Calculated properties

Task: estimate the ωB97X-D3(BJ) result for gaseous PCl2(OSiMe3)⁺ (doublet, cation of: dichloro(trimethylsiloxy)phosphine).
Answer: shortest center-to-ligand P-Cl distance 1.956 Å, longest center-to-ligand P–Cl distance 1.968 Å, d(P–O) 1.510 Å, Cl–P–Cl interatomic angle 109 deg, minimum Cl-P-O angle 110 deg and ∠(Cl–P–O)_max 113 deg

Task: estimate the ωB97X-D3(BJ) result for gaseous PCl4⁻ (singlet, anion of: phosphorus tetrachloride).
Answer: shortest center-to-ligand P-Cl distance 2.071 Å, longest center-to-ligand P–Cl distance 2.356 Å, minimum bond angle θ(Cl–P–Cl) 91 deg and θ_max(Cl–P–Cl) 178 deg